crystal; space group; case; functional; remark; result
Si2N2O; Cmc21; Sb on Si's site, net spin 0 μB at charge -1 and 1 μB at charge -2; HISS; "one charge is never the lowest (negative U); the same atoms are lower as another defect"; "mass-weighted lattice relaxation ΔQ between the -1 and -2 charge states 4.88 amu^½ Å; ΔR_max between charge states -1 and -2 0.57 Å"
ordered GeSe₀.₂₅S₀.₇₅; P1̄; erbium substituting for germanium, ordered alloy, 2i site 3-fold coordinated by S, average bond length 2.44 Å, elemental reservoirs; rev-vdW-DF2 with HSE06 band edges; "the guest's 4f shell is frozen; not checked against measurements"; "defect formation enthalpy with the Fermi energy at midgap -3.12 eV; stable charge state q at midgap E_F 1 e"